Calculated properties

Compound; System; Method; Remark; 0 K thermochemical limit for the reaction [eV]
gas-phase dissociative electron attachment e⁻ + SnH3Me → SnH3⁻ + CH3; -; CCSD(T)//ωB97X-D3(BJ); not checked against measurements; 1.04
electron-impact cracking of CF3CHFCHF2 gas to CHF2CFCF3⁺ + H + 2e⁻; parent molecule: 1,1,1,2,3,3-hexafluoropropane; PBE0-D3(BJ)//ωB97X-D3(BJ); -; 13.87
gas-phase electron-impact dissociative ionization MoH5 + e⁻ → H⁺ + MoH4 + 2e⁻; -; PBE0-D3(BJ)//ωB97X-D3(BJ); not checked against measurements; 15.67
the gas-phase dissociative ionization e⁻ + C5F10O → (CF3)2CFC(O)CF2 + F⁺ + 2 e⁻; parent molecule: perfluoro(3-methyl-2-butanone); PBE0-D3(BJ)//ωB97X-D3(BJ); -; 21.97
gas-phase DEA reaction GeFBr2 + e⁻ → GeBr2 + F⁻; -; ωB97M-V//ωB97X-D3(BJ); not checked against measurements; -0.10
gas-phase dissociative ionization e⁻ + Nb(O)Me2 → NbMe2 + O⁺ + 2 e⁻; -; B2GP-PLYP-D3(BJ)//ωB97X-D3(BJ); not checked against measurements; 21.61
gas-phase ion-pair formation e⁻ + AlCl2(OiPr) → AlCl(OiPr)⁺ (rearranged) + Cl⁻ + e⁻; -; CCSD(T)//ωB97X-D3(BJ); not checked against measurements; 8.61
gas-phase DEA reaction ZnClI + e⁻ → ZnCl + I⁻; -; B2GP-PLYP-D3(BJ)//ωB97X-D3(BJ); not checked against measurements; 0.30
the gas-phase dissociative ionization e⁻ + AuCl(CNMe) → AuCl⁺ + CNMe + 2 e⁻; CNMe: methyl isocyanide; PBE0-D3(BJ)//ωB97X-D3(BJ); not checked against measurements; 13.21
gas-phase dissociative electron attachment e⁻ + InMe(iPr) → In(iPr) + CH3⁻; -; CCSD(T)//ωB97X-D3(BJ); not checked against measurements; 1.05
the gas-phase dissociative ionization e⁻ + SnMe(NH2)2 → SnMe(NH2)⁺ + NH2 + 2 e⁻; -; r2SCAN-D4//ωB97X-D3(BJ); not checked against measurements; 9.52
gas-phase ion-pair formation e⁻ + Ge(O)Me → GeMe⁺ + O⁻ + e⁻; -; CCSD(T)//ωB97X-D3(BJ); not checked against measurements; 10.30
gas-phase ion-pair formation e⁻ + n-C4H10 → C2H5⁺ + C2H5⁻ + e⁻; parent molecule: butane; ωB97M-V//ωB97X-D3(BJ); not checked against measurements; 11.93
the gas-phase ion-pair formation e⁻ + (CF3)2CO → CF3C(O)CF2⁺ + F⁻ + e⁻; parent molecule: hexafluoroacetone; B2GP-PLYP-D3(BJ)//ωB97X-D3(BJ); not checked against measurements; 10.84
gas-phase dissociative ionization e⁻ + dmap → (CH3)2NCH2CHO⁺ + CH3 + 2 e⁻; parent molecule: 1-dimethylamino-2-propoxyl radical; PBE0-D3(BJ)//ωB97X-D3(BJ); not checked against measurements; 8.30
gas-phase dissociative ionization e⁻ + PCl2(NEt2) → PCl(NEt2)⁺ + Cl + 2 e⁻; -; B2GP-PLYP-D3(BJ)//ωB97X-D3(BJ); not checked against measurements; 9.80